Calculated properties

hydroxylated (101) surface of α-cristobalite SiO₂, 4.9 OH nm⁻², all single silanols, reaction O-SiH2(NMe2)* + O3 → O-SiH(NMe2)(OOOH)* (oxidant's insertion; following O-H* + SiH2(NMe2)2 → O-SiH2(NMe2)* + HNMe2; the grafted Si is bonded to one O of the surface), surface cell area 1.63 nm²
functional: RPBE//r²SCAN+rVV10
remark: not checked against measurements
precursor-state adsorption energy before reaction (negative = bound): -0.08 eV
energy of the product relative to the separated reactants: -2.72 eV

Ge(111), with one H on each top Ge atom, etch step (*Ge)SiH(OH)2 + HF(g) → *GeH + SiHF(OH)2(g) (HF breaking the last Si-Ge back bond), 1.25 nm² cell
functional: HSE06-D3(BJ)//r²SCAN+rVV10 with a CCSD(T) cluster correction
remark: not checked against measurements
adsorption energy of the pre-reaction complex (negative if exothermic): -0.40 eV
reaction energy from separated reactants to separated products: -1.20 eV
reaction energy from separated reactants to adsorbed products: -1.40 eV
desorption energy of the gas-phase product: 0.20 eV

Si(100)-(2×1), with one H on each dimer atom, etch step (*Si)2(*SiH)SiH + CF3(g) → (*Si)2(*SiH)Si• + CHF3(g) (CF3• taking H), 1.18 nm² cell
functional: HSE06-D3(BJ)//r²SCAN+rVV10 with a ωB97M-V cluster correction
remark: not checked against measurements
adsorption energy of the pre-reaction complex (negative if exothermic): -0.14 eV
reaction energy from separated reactants to separated products: -1.25 eV
reaction energy from separated reactants to adsorbed products: -1.41 eV
desorption energy of the gas-phase product: 0.15 eV